Simulation summary

Within DFT-PBEsol, the (11-20) surface of PrCd2 (P6/mmm) (10.2 Å film) is found to have a net magnetization of 1.0 μB per atom.